Simulation summary

[r2SCAN meta-GGA] PbSnO2(11-20) (No. 160), 7.6 Å thick film (remark: doubtful: it includes the strain energy of another functional's geometry): surface energy γ = -0.16 J m-2
[r²SCAN+rVV10] FePdSi4 (R-3m), (11-20) surface, 5.6 Å film (remark: doubtful: it includes the strain energy of another functional's geometry): surface energy γ = 1.73 J m-2
[DFT (PBEsol)] MoCrSiGe(001) (No. 4), 4.8 Å thick film (remark: doubtful: it includes the strain energy of another functional's geometry): surface energy γ = 1.90 J m-2
[PET-OMAD-S (machine-learned potential)] Zr5Te4 (I4/m), (110) surface, 7.6 Å film: surface energy γ = 0.58 J m-2
[DFT-LDA] CdHgSeTe(11-20) (No. 156), 6.7 Å thick film (remark: doubtful: it includes the strain energy of another functional's geometry): surface energy γ = 0.28 J m-2
[DFT (PBEsol)] InAlPAs (Cc), (010) surface, 4.1 Å film: surface energy γ = 0.61 J m-2
[DFT (PBE)] PtCu(110) (No. 99), 3.9 Å thick film (remark: doubtful: it includes the strain energy of another functional's geometry): surface energy γ = 1.77 J m-2
[SevenNet-0 (machine-learned potential)] CdV2O6 (C2/m), (010) surface, 3.6 Å film: surface energy γ = 0.35 J m-2
[DFT-LDA] Bi2Se3 (Pnma), (100) surface, 11.6 Å film: surface energy γ = 0.23 J m-2
[DFT (PBE)] InGaZnO4 (R3m), (11-20) surface, 6.6 Å film (remark: doubtful: it includes the strain energy of another functional's geometry): surface energy γ = 0.94 J m-2
[vdW-DF-cx] LaAuAl3(100) (No. 107), 6.5 Å thick film (remark: doubtful: it includes the strain energy of another functional's geometry): surface energy γ = 1.56 J m-2
[DFT (PBEsol)] PtTe2(10-10) (No. 164), 3.5 Å thick film: surface energy γ = 0.42 J m-2
[MACE-MPA-0 (machine-learned potential)] ordered Sn0.5Ge0.5Te(110) (No. 123), 9.1 Å thick film: surface energy γ = 0.21 J m-2
[r2SCAN meta-GGA] BaSnS2(010) (No. 14), 18.7 Å thick film: surface energy γ = 0.25 J m-2
[DFT (PBEsol)] ordered Ga0.5Al0.5Sb(100) (No. 115), 19.6 Å thick film: surface energy γ = 0.61 J m-2
[DFT-LDA] HfZr2CN2(010) (No. 44), 9.2 Å thick film (remark: doubtful: it includes the strain energy of another functional's geometry): surface energy γ = 1.93 J m-2
[MACE-MPA-0+D3(BJ) (machine-learned potential)] GeSiO4 (P21/c), (001) surface, 7.0 Å film: surface energy γ = 2.03 J m-2
[MACE-MPA-0 (machine-learned potential)] CsMnP(100) (No. 129), 9.5 Å thick film: surface energy γ = 0.34 J m-2
[TPSS] corundum-type In2O3(0001) (No. 167), 9.7 Å thick film (remark: doubtful: it includes the strain energy of another functional's geometry): surface energy γ = 1.20 J m-2
[MACE-MPA-0 (machine-learned potential)] bromellite (BeO), (11-20) face, 5.4 Å thick film: surface energy γ = 1.49 J m-2
[MACE-MPA-0 (machine-learned potential)] CaFe2P2(100) (No. 139), 5.7 Å thick film: surface energy γ = 1.78 J m-2
[DFT (PBEsol)] LaRhSi3(100) (No. 107), 6.4 Å thick film: surface energy γ = 1.37 J m-2
[DFT (PBEsol)] MoB4 (Immm), (110) surface, 15.2 Å film: surface energy γ = 2.26 J m-2
[PW91] cubic K2PtBr6(111) (No. 225), 17.3 Å thick film (remark: doubtful: it includes the strain energy of another functional's geometry): surface energy γ = 0.04 J m-2